Computed values

DFT-r2SCAN run on α-niobium dioxide (I41/a), at 1.5 GPa (remark: without LO-TO splitting) finished: maximum zone-center phonon frequency (no LO-TO splitting) = 783 cm^-1
DFT-PBEsol run on orthorhombic ZrTaHf6 (Amm2) (remark: without LO-TO splitting) finished: maximum zone-center phonon frequency (no LO-TO splitting) = 175 cm^-1
PET-OMat-S (machine-learned potential) run on tetragonal FePt2Ag (P4/mmm) (remark: without LO-TO splitting) finished: maximum zone-center phonon frequency (no LO-TO splitting) = 243 cm^-1
PET-MAD-S 1.6+D3(BJ) (machine-learned potential) run on triclinic C52H46O4 (P-1) (remark: doubtful: the cell isn't fully relaxed; without LO-TO splitting) finished: maximum zone-center phonon frequency (no LO-TO splitting) = 3402 cm^-1